First-principles data

ZnLiRbCl4 (space group P21/m) was studied in r2SCAN+rVV10, where its quadrupole coupling size (Li) equals 0.019 MHz, its highest NQR line (Li) equals 0.011 MHz, its field gradient Vzz (Zn) equals 3.17 ×10²¹ V/m², its field gradient's asymmetry (Zn) equals 0.51, its quadrupole coupling size (Zn) equals 9.37 MHz and its highest NQR line (Zn) equals 2.68 MHz. Within r2SCAN, Zn3RhLa (space group P21/m) is found to have a resistivity times mean free path along worst axis of 24.3 ×10⁻¹⁶ Ω m². Within r2SCAN, Zn5Pt6Ti (space group C2/m) is found to have a field gradient Vzz (Ti) of -1.66 ×10²¹ V/m², a field gradient's asymmetry (Ti) of 0.48, a quadrupole coupling size (Ti) of 9.90 MHz and a highest NQR line (Ti) of 2.07 MHz. Within r2SCAN shifted to the HSE06 gap, MgGe2Se3 (space group Immm) is found to have a refractive index at long wavelengths of 4.48, an electronic permittivity of 20.0, a refractive index at 589 nm of 5.11, a birefringence at long wavelengths of 1.034, a birefringence at 589 nm of 0.094 and an onset of direct absorption at 1 per μm of 1.08 eV. Within r2SCAN, Mn2Sr2O4Te (space group Pnma) is found to have a field gradient Vzz (Sr) of -9.07 ×10²¹ V/m², a field gradient's asymmetry (Sr) of 0.79, a quadrupole coupling size (Sr) of 66.9 MHz, a highest NQR line (Sr) of 10.6 MHz, a field gradient Vzz (Te) of 9.02 ×10²¹ V/m² and a field gradient's asymmetry (Te) of 0.08. VTi2AlO6 (space group P1) was studied in r2SCAN+U, where its elastic constant (C44) equals 96.0 GPa, its elastic constant (C55) equals 99.7 GPa, its elastic constant (C66) equals 98.4 GPa, its elastic constant (C14) equals 9.7 GPa, its elastic constant (C15) equals 19.0 GPa and its elastic constant (C16) equals 3.7 GPa. Sn2SeS (space group Pmc21) was studied in r2SCAN+rVV10, where its bulk modulus equals 32 GPa. Within r2SCAN, PdRuZr4 (space group Cmmm) is found to have a colour CIELAB (L*) of 81, a colour CIELAB (a*) of 0.00, a colour CIELAB (b*) of 3 and a colour CIELAB (C*) of 3.